Computed values

According to GGA-PBEsol, an Ag substitutional on Ni (site 2 of 4) in MnNi$_5$Pt$_2$ in Pmmm, orthorhombic (1 out of 20) has an a-axis length of 3.640 Å, a unit-cell parameter b of 3.624 Å, a length of lattice vector c of 7.313 Å, a ⟨d$_{NN}$⟩ (dopant site, 12-fold coordination) of 2.632 Å and a relative variation of the volume per atom of 1.642 %.
At the mBEEF level, the (0 0 1) CaNiSi$_2$ surface in Cmcm, orthorhombic (3.9 Å slab) shows an average DOS within approximately ±0.2 eV of the Fermi level of 0.574 states/eV per atom.
At the PET-OMAD-S (machine-learned potential) level, ordered BaCaZn$_{0.75}$Cd$_{0.25}$ in Cm, monoclinic shows an atomic volume of 37 Å³/atom.
At the r²SCAN level, the (11$\bar{2}$0) NiRh$_3$Ru$_4$ surface in P$\bar{6}$m2, hexagonal (6.7 Å slab) shows a net magnetic moment μ of 0.4 μB per atom.
According to r²SCAN, a Mg substitutional on Ag in AgPt$_6$Sn in P4/mmm, tetragonal (1 out of 4) has an a-axis length of 4.007 Å, a length of lattice vector c of 7.925 Å, a ⟨d$_{NN}$⟩ (dopant site, 12-fold coordination) of 2.792 Å and a relative variation of the volume per atom of -0.340 %.
At the BLYP level, the (10$\bar{1}$1) Pd$_2$Pt$_3$Zn$_4$ surface in P$\bar{3}$m1, trigonal (10.1 Å slab) shows a work function Φ of 4.0 eV.
At the optB86b-vdW level, a neutral Fr vacancy in FrSbO3 in P-1 (30-atom cell) (remark: doubtful) shows a calculated largest spacing between adjacent energy levels near the Fermi level of 2.033 eV.
According to HSE, Ag substituting for Zn in CaMgZn2Al2 in P-3m1 (1 in 12) has a ΔE$_{sub}$ of -0.1 eV.
At the r²SCAN level, the (010) surface of V5Mn6Si in Cmmm (12.0 Å film) (remark: doubtful) shows a work function Φ of 4.7 eV.
According to LDA, Cr substituting for Nb (site 1 of 2) in NbS3-I in P-1 (1 in 8) (remark: doubtful: it includes the strain energy of another functional's geometry) has a ΔE$_{sub}$ of 2.4 eV.
According to r2SCAN+D3(BJ)-ATM+SOC, a Si substitutional on Ge (4-fold site) in Ge$_3$InIr$_4$Sr$_2$ in C222, orthorhombic (1 out of 9) has an average DOS within approximately ±0.4 eV of the Fermi level of 0.417 states/eV per atom.
According to LDA, Ba2Pt2Al3 in C2/m has an average DOS within approximately ±0.4 eV of the Fermi level of 0.585 states/eV per atom.
At the r²SCAN level, a neutral Li interstitial in ordered In$_{0.25}$Al$_{0.75}$Sb in I$\bar{4}$2m, tetragonal (32-atom simulation cell) shows a maximum host-atom displacement Δr$_{max}$ of 0.059 Å.
According to MACE-MPA-0 (machine-learned potential), CoCu2Al2 in I4mm has an E$_f$ of -0.2 eV/atom.
According to optB88-vdW, a Ca substitutional on Y in Al$_3$IrY$_2$ in P6$_3$/mmc, hexagonal (1 out of 12) has an average DOS within approximately ±0.4 eV of the Fermi level of 0.523 states/eV per atom.
According to GGA-PBEsol, an O substitutional on N in CeLi$_2$N$_2$ in P$\bar{3}$m1, trigonal (1 out of 12) has a ΔE$_{sub}$ of -3.1 eV.
At the HSE level, CHf$_2$N$_7$Nb$_2$Zr$_4$ in C2/m, monoclinic (dopant pair: middle) shows an average DOS within approximately ±0.4 eV of the Fermi level of 0.298 states/eV per atom.
According to r²SCAN, the (0 0 1) Co$_4$Ge$_6$Ti surface in I$\bar{4}$2m, tetragonal (12.7 Å slab) has a specific surface energy of 1.4 J m⁻².
According to r2SCAN+D3(BJ), a Nb substitutional on Hf (next to 2 S, 2 Se and 2 Te) in ordered HfSSe$_{0.5}$Te$_{0.5}$ in Pm, monoclinic (1 out of 8) (remark: doubtful: the moment doesn't fit the electron count, so bands are partly filled on this k-mesh) has a total magnetization of the cell of 1.224 μB and a highest spin magnetic moment among all atomic sites of 0.711 μB.
According to HSEsol, IrO$_5$SrZn in C2/c, monoclinic has a highest spin magnetic moment among all atomic sites of 1.371 μB.
According to r²SCAN, Li substituting for Ti in L12 TiPd3 in Pm-3m (1 in 8) has a ΔE$_{sub}$ of 0.6 eV.
According to r²SCAN, a neutral I-on-Cl antisite in ordered InCl$_{0.25}$I$_{0.75}$ in Cmmm, orthorhombic (32-atom simulation cell) (remark: doubtful: the cell's symmetry or starting geometry may have kept it from a lower structure) has an avg. 1NN radial relaxation around the defect (+ outward, − inward) of 0.207 Å and a maximum host-atom displacement Δr$_{max}$ of 0.283 Å.
According to vdW-DF2, a Mo substitutional on Ta (site 1 of 3) in a sheet of S$_8$Ta$_5$ (1 out of 10) has a work function Φ of 6.1 eV.
At the r2SCAN-L level, an Ag substitutional on Rh (next to 12 Rh) in Rh$_5$Ru$_7$ in P$\bar{6}$m2, hexagonal (x_Ag = 20%) shows an average DOS within approximately ±0.4 eV of the Fermi level of 1.042 states/eV per atom.
At the r²SCAN level, a (101) thin film of Au$_2$In (slab thickness of about 9 Å) (remark: doubtful) shows an average DOS within approximately ±0.2 eV of the Fermi level of 0.349 states/eV per atom.
At the HSE level, the (11$\bar{2}$0) Co$_3$NiRu$_2$ surface in P3m1, trigonal (5.2 Å slab) shows a highest spin magnetic moment among all atomic sites of 2.138 μB.
According to BEEF-vdW, the (1 0 0) Au$_3$Ni$_4$ surface in I4/mmm, tetragonal (4.1 Å slab) has a net magnetic moment μ of 0.4 μB per atom.
At the GGA-PBEsol level, Ba$_2$CaNbO$_6$ in C2/m, monoclinic shows an atomic volume of 15 Å³/atom.
According to GGA-PBEsol, a Ca substitutional on La in Ba$_2$LaO$_6$Ta in R$\bar{3}$, rhombohedral (1 out of 4) has a calculated largest spacing between adjacent energy levels near the Fermi level of 3.821 eV and a calculated gap between the highest occupied and lowest unoccupied levels of 0.000 eV.
At the r²SCAN level, the (1 0 1) Ge$_3$NbTi$_4$ surface in I4/mcm, tetragonal (6.8 Å slab) shows a work function Φ of 3.8 eV.
At the PBEsol+SOC level, iron diboride (FeB$_2$) in P6$_3$/mmc, hexagonal shows an average DOS within approximately ±0.2 eV of the Fermi level of 0.454 states/eV per atom.
At the MACE-MPA-0 (machine-learned potential) level, a Ta substitutional on Ti in Mo$_4$Ti in R$\bar{3}$m, rhombohedral (1 out of 7) shows a ΔE$_{sub}$ of 0.1 eV.